DFT results

When a substitutional Si impurity at the B site (Si_B) in LuBi(BO3)2 (R-3, #148) is calculated with the study of a defect in HSE06 (in r²SCAN+rVV10's lattice), the HSE06 defect acceptor level above the VBM is 3.43 eV, the distance of the deepest charge transition level from the closer band edge, calculated with HSE06 is 1.85 eV and the EC − ED for Si (HSE06) is 1.85 eV. When a substitutional Sb impurity at the Ge site (Sb_Ge) in Ca2Ge7O16 (P-4b2, #117) is calculated with the study of a defect in HSE06 (with r²SCAN's lattice and size correction), the HSE06 defect acceptor level above the VBM is 3.82 eV, the distance of the deepest charge transition level from the closer band edge, calculated with HSE06 is 1.28 eV and the EC − ED of the dopant (HSE06) is 1.28 eV. We ran the study of a defect in HSE06 (with r²SCAN's lattice and size correction) on interstitial H (H_i) in TmCuW2O8 (P2/c, #13) (remark: 4f levels left out) and found that its HSE06 defect acceptor level above the VBM is 1.58 eV, its distance of the deepest charge transition level from the closer band edge, calculated with HSE06 is 0.77 eV, its depth of the hydrogen interstitial donor level below the conduction band edge, from HSE06 is 0.77 eV and its HSE06 defect formation energy of interstitial hydrogen in the +1 charge state (Fermi level at the VBM, H2 gas reservoir) is 0.19 eV. We ran the study of a defect in HSE06 (with r²SCAN's lattice and size correction) on a substitutional vanadium impurity at the Si site in BeZnSi2As4 (I-4, #82) and found that its HSE06 defect acceptor level above the VBM is 0.23 eV and its distance of the deepest charge transition level from the closer band edge, calculated with HSE06 is 0.23 eV.